Computed values

[PBE] cubic ordered Ge₀.₅Si₀.₅O₂ (No. 216): average electron effective mass = 0.48 m_0
[PBE] Ga5AlN6 (R3), +0.8% uniaxial strain along [0001]: average electron effective mass = 0.18 m_0
[WC] MgCd2HgTe4 (Cm), +1.2% uniaxial strain along [001]: average electron effective mass = 0.07 m_0
[GFN1-xTB (tight binding)] monoclinic ordered W₀.₅Mo₀.₅S₁.₇₅Se₀.₂₅ (No. 6), -2.4% (001) biaxial strain, out-of-plane dimension fixed (remark: doubtful: it relaxed to a cell whose proportions differ from the given one's by over 8%): average electron effective mass = 0.95 m_0
[GFN1-xTB (tight binding)] monoclinic ordered Hf₀.₂₅Ti₀.₇₅O₂ (No. 8), ε_biax = +1.2% in the (001) plane: average electron effective mass = 2.28 m_0
[optB88-vdW] AlPO4 (I-4), -2.25% biaxial strain in the (001) plane: average electron effective mass = 0.55 m_0
[AM05] trigonal YLa₃O₆ (No. 156) (remark: doubtful): average electron effective mass = 1.57 m_0
[PBEsol] orthorhombic ordered PbS₀.₂₅Se₀.₂₅Te₀.₅ (No. 25), +1.6% (010) biaxial strain, out-of-plane dimension fixed (remark: doubtful: the gap is so narrow that the bands may be inverted): average electron effective mass = 0.13 m_0
[r²SCAN] monoclinic ordered Sn₀.₇₅Si₀.₂₅O₂ (No. 10), at 20 GPa: average electron effective mass = 0.30 m_0
[PBE+D3(BJ)] monoclinic ordered In₀.₅Ga₀.₅N (No. 8), shear strain of +1.8% between the [100] and [010] directions: average electron effective mass = 0.06 m_0
[LDA] defect chalcopyrite mercury gallium selenide: average electron effective mass = 0.09 m_0
[PBE] trigonal HfSnSi₂O₈ (No. 156), using the SnGeSi₂O₈ cell parameters: average electron effective mass = 0.71 m_0
[PBEsol] rhombohedral ordered ZnS₀.₂Se₀.₈ (No. 160), ε_biax = +1% in the (0001) plane: average electron effective mass = 0.10 m_0
[PBE] Mg2Zn2S2SeTe (P1): average electron effective mass = 0.18 m_0
[r²SCAN] monoclinic ordered Ga₀.₅Al₀.₅As (No. 8): average electron effective mass = 0.13 m_0
[PBE+D3(BJ)] tetragonal SnZnO₂ (No. 129): average electron effective mass = 0.38 m_0
[PBE] cadmoselite (cadmium selenide): average electron effective mass = 0.06 m_0; vs expt.: electron mass 0.13 m_e (mean value)
[optB88-vdW] orthorhombic tin selenide (No. 62), +1.5% uniaxial strain parallel to [100] (remark: doubtful: the k-points may have missed a band edge, or a crossing of bands): average electron effective mass = 0.23 m_0
[GFN1-xTB (tight binding)] 21R-SiC (R3m), -0.8% biaxial strain in the (0001) plane: average electron effective mass = 0.57 m_0; vs expt.: unstrained SiC (alpha, wurtzite, P63mc): electron mass 0.6 m_e (300 K)
[RPBE] trigonal ordered AlP₀.₅As₀.₅ (No. 156): average electron effective mass = 0.35 m_0
[PBEsol] trigonal Sn₃SiGe₅C₉ (No. 157), ε_biax = +1% in the (0001) plane: average electron effective mass = 0.32 m_0
[LDA] tetragonal InSi₂VO₈ (No. 119): average electron effective mass = 1.86 m_0
[PBEsol] monoclinic GeSSe (No. 7): average electron effective mass = 0.63 m_0
[PBEsol] rhombohedral cadmium metagermanate (No. 167), ε_biax = +2% in the (0001) plane: average electron effective mass = 0.16 m_0